Calculations on monoclinic La6Ir3Te (No. 11) with r²SCAN+rVV10 yield a ρ_calc of 8.44 g cm⁻³, an energy above the convex hull of competing phases of 4 meV per atom, a cohesive energy of the solid of 5.99 eV/atom and a total DOS at the Fermi energy of 0.63 per eV per atom.
With r²SCAN+rVV10, we obtain for orthorhombic NaAlPo2 (No. 72) (treated as non-magnetic) a ρ_calc of 6.24 g cm⁻³ and a cohesive energy of the solid of 3.02 eV/atom.
With r2SCAN meta-GGA, we obtain for tetragonal Sc2NiGa8 (No. 123) a ρ_calc of 6.55 g cm⁻³, an energy above the convex hull of competing phases of -4 meV per atom, a cohesive energy of the solid of 3.70 eV/atom and a total DOS at the Fermi energy of 0.29 per eV per atom.
With r2SCAN meta-GGA, we obtain for Ba3SnN (P4/mmm) a ρ_calc of 5.32 g cm⁻³, an energy above the convex hull of competing phases of 63 meV per atom, a cohesive energy of the solid of 3.52 eV/atom and a total DOS at the Fermi energy of 0.63 per eV per atom.
Calculations on tetragonal Cd5OS4 (No. 119) with r²SCAN+rVV10 yield a ρ_calc of 5.14 g cm⁻³, an energy above the convex hull of competing phases of 52 meV per atom and a cohesive energy of the solid of 3.01 eV/atom.
With r2SCAN meta-GGA, we obtain for orthorhombic Ru2Si3 a ρ_calc of 6.93 g cm⁻³, an energy above the convex hull of competing phases of -20 meV per atom and a cohesive energy of the solid of 5.94 eV/atom. Experimentally, it has a density of 6.96 g/cm³ (300 K).
With r2SCAN meta-GGA, we obtain for cubic YRu (No. 221) (treated as non-magnetic) a ρ_calc of 8.09 g cm⁻³, a cohesive energy of the solid of 5.50 eV/atom and a total DOS at the Fermi energy of 0.602 per eV per atom.
With r²SCAN+rVV10, we obtain for Cs4TlBr6 (P4/mnc) a ρ_calc of 4.68 g cm⁻³, an energy above the convex hull of competing phases of 45 meV per atom and a cohesive energy of the solid of 2.96 eV/atom.
With r²SCAN+U+rVV10, we obtain for monoclinic TlCu(SO4)(OH) (No. 11) a ρ_calc of 5.62 g cm⁻³ and an energy above the convex hull of competing phases of -8 meV per atom.
With r²SCAN+rVV10, we obtain for Ag2PbO2 (C2/c) a ρ_calc of 8.86 g cm⁻³, an energy above the convex hull of competing phases of 1 meV per atom and a cohesive energy of the solid of 3.67 eV/atom.
With r2SCAN meta-GGA, we obtain for monoclinic Cu2CdGeSeS3 (No. 8) a ρ_calc of 4.92 g cm⁻³, an energy above the convex hull of competing phases of 14 meV per atom and a cohesive energy of the solid of 3.51 eV/atom.
With r²SCAN+rVV10, we obtain for hexagonal NiNb4Se8 (No. 194) a ρ_calc of 6.78 g cm⁻³, an energy above the convex hull of competing phases of -13 meV per atom, a cohesive energy of the solid of 5.09 eV/atom and a total DOS at the Fermi energy of 0.32 per eV per atom.